[HSE06] alpha-Al2O3, V(O)-Hf(Al), ground-state configuration in each charge state (remark: the spin is unsure; the supercell may bias an open shell's anisotropy; not checked against measurements): minimum eigenvalue of the elastic dipole tensor P(q = -1), electron chemical potential at the VBM (positive for a defect that expands the host) = 7.5 eV, intermediate principal value of the elastic dipole tensor (positive = expansive) for charge state -1, Fermi level at the VBM = 17.5 eV, P_max(q = -1, E_F = E_VBM), largest eigenvalue of the elastic dipole tensor (positive = expansion) = 23.5 eV